According to DFT (PBE), the neutral V_P defect in cubic In4NP3 [P-43m] (32-atom cell, from the pure elements) has a formation energy E_f of 1.7 eV. According to DFT (PBEsol), P substituting for Sb in Al3As2Sb [P3m1] (1 in 4) has a lattice parameter along the a axis of 4.088 Å, a length of lattice vector c of 10.00 Å, a ⟨dNN⟩ (dopant site, 4-fold coordination) of 2.390 Å and an atomic volume change ΔΩ/Ω0 of -3.094 %. At the HSEsol level, rhombohedral boron carbide shows a computed widest band gap in the vicinity of the Fermi level of 2.520 eV and a computed energy of the lowest unoccupied state relative to the highest occupied state of 2.520 eV. Experiment gives B4C (R-3m) a band gap of 2.09 eV (boron carbide, exact stoichiometry not stated; later revised value). According to DFT (PBEsol), trigonal InN3ScY [P-3m1] has a lattice parameter along the a axis of 3.322 Å and a length of lattice vector c of 15.90 Å. At the r2SCAN+SOC level, the Zr_Hf defect (site 2 of 3) in triclinic CHfNTa [P1] (1 in 6) shows a near-Fermi-level density of states (DOS, window half-width ≈ 0.4 eV) of 0.236 states/eV per atom. According to PBE+D3(BJ), CdCl2 [P-4m2] has a computed VBM–CBM gap of 2.9 eV. Experimentally, CdCl2 (phase not stated) has a band gap of 6.7 eV (35 K, approximate, onset of interband transition above exciton peak, reflectance). According to r2SCAN meta-GGA, orthorhombic ordered Hf0.5Zr0.5N(100) [Pmmn] (7.9 Å film) has a near-Fermi-level density of states (DOS, window half-width ≈ 0.2 eV) of 0.473 states/eV per atom. According to DFT (PBEsol), hexagonal TiO2 (titanium dioxide) [P63/mmc] has a formation energy of -3.0 eV/atom. In experiments on TiO2 (rutile, P42/mnm), the formation enthalpy is -944 kJ/mol (298 K).